single oxygen vacancy near the interface between (100)-oriented orthorhombic Hf0.5Zr0.5O2 and the amorphous SiO2 beneath it, 0.4 Å into the orthorhombic Hf0.5Zr0.5O2 from interface 2, at a site bonded to 1 Hf + 1 Zr | HSE06 (remark: one site in one model; this method missed its lab check; includes rebonding) | mass-weighted displacement ΔQ between the charge states (+2/0) 16.4 amu^½ Å